Simulation summary

[r2SCAN] one In atom replacing Al in the vicinity of the bixbyite-type In2O3(001)/amorphous Al2O3 interface, distance to interface 1 = 1.4 Å, in a-Al2O3, O coordination number 4 (remark: one site in one model; shallow levels aren't counted): energetically favored defect charge across the full bandgap of bixbyite In2O3 = 0.00 e
[G0W0@ωB97X-D3(BJ)//ωB97X-D3(BJ)] gaseous AlH2(tBu), name: (tert-butyl)dihydridoaluminium (remark: not checked against measurements): EB of occupied level 2 (numbered from the HOMO, degenerate levels grouped) = 11.1 eV, EB of occupied level 3 (numbered from the HOMO, degenerate levels grouped) = 11.8 eV, EB of occupied level 4 (numbered from the HOMO, degenerate levels grouped) = 13.2 eV, EB of occupied level 5 (numbered from the HOMO, degenerate levels grouped) = 13.6 eV, EB of occupied level 6 (numbered from the HOMO, degenerate levels grouped) = 13.8 eV, EB of occupied level 7 (numbered from the HOMO, degenerate levels grouped) = 15.1 eV